| formula | space group | system | method | remark | result |
|---|---|---|---|---|---|
| Si2N2O | Cmc21 | P on Si's site next to interstitial H, charge +1, spin 1/2, about C1 symmetry, nucleus: P with 1 O at 1.55 Å and 3 N at 1.64 Å, part of the defect, 3.09 Å from the atom with the most spin | PBEsol on HSE06 geometries | this charge is never the stable one | ∫(ρ↑ − ρ↓) dV over the atom's Voronoi cell 0.001 electrons |
| bare amorphous HfO2 | - | reaction HfCl4 → HfCl3* + Cl* (dissociative adsorption), 1.19 nm² cell | HSE06-D3(BJ)//r2SCAN+rVV10 | one patch of a glass that a learned potential made | computed HOMO–LUMO gap of the thin slab before reaction (including surface states) 5.28 eV; vacuum-referenced highest occupied level of the unreacted slab -7.80 eV; slab LUMO energy relative to vacuum before the reaction step -2.52 eV; computed thin-slab band gap with surface states for the activated complex 5.42 eV; computed band gap of the thin slab with adsorbed products (surface states included) 5.37 eV |
| second transition state in the aqueous cleavage of the Y-O bond of Y(OH)2(H2O)-OSi(OH)3 (a cluster model of a silicate of Y) by H2O2 (keeping its O-O bond) | - | 3 further explicit waters, etchant at 1 mol/L, a path on which the metal first binds the new group; at this point: 2 H transfers | B3LYP-D4/C-PCM | - | Y–O distance to the leaving group 2.218 angstrom; magnitude of the imaginary vibrational frequency 778 cm⁻¹ |
| gas-phase dissociation CuCp(PH3) → CuCp + PH3 | - | - | ωB97M-V//ωB97X-D3(BJ) | not checked against measurements | bond strength (BDE, 0 K) 1.65 eV |
| amorphous Al2O3 with 7.2 OH/nm² | - | inhibitor layer of aniline (bound by aniline + OH* → C6H6N* + H2O), 1.11 nm² cell | rev-vdW-DF2//r2SCAN+rVV10 | r2SCAN+rVV10 missed its lab check on layers' densities and losses; one patch of a glass that a learned potential made; the slab has a lower form | incremental reaction energy per molecule from 0 to 0.9 molecules per nm² 0.19 eV; incremental reaction energy per molecule from 0.9 to 1.8 molecules per nm² 0.26 eV; incremental reaction energy per molecule from 1.8 to 2.7 molecules per nm² 0.16 eV; incremental reaction energy per molecule from 2.7 to 3.6 molecules per nm² 0.50 eV |
| the gas-phase oxidative addition PtCl2(CO)2 + H2O → PtH(OH)Cl2(CO)2 | - | - | ωB97X-D3(BJ) | - | Hirshfeld atomic charge on platinum in reactant 1 0.33 e; O–H bond length (reacting bond, second reactant) 0.96 angstrom; Mayer bond order of the reacting O-H bond in the second reactant 1.00; q_Hirshfeld(O) in reactant 2 -0.33 e |
| CHCHCH adsorbate on Cu(111) | - | - | RPBE//rev-vdW-DF2 | the same calculation in rev-vdW-DF2 missed its lab check | formation energy referenced to gas-phase CH4 and H2 5.60 eV |
| bixbyite In2O3 | Ia-3 | interstitial O, charge +1, spin 1/2, about C1 symmetry, nucleus: O with 1 O at 1.32 Å and 2 In at 2.20 to 2.27 Å, 1.32 Å from the atom with the most spin | r2SCAN on HSE06 geometries | in a test radical the isotropic part was over 25% off the all-electron value | ¹⁷O hyperfine coupling (Axx + Ayy + Azz)/3 -50.4 MHz; anisotropic ¹⁷O hyperfine coupling constant b (A∥ = a + 2b) -66.5 MHz |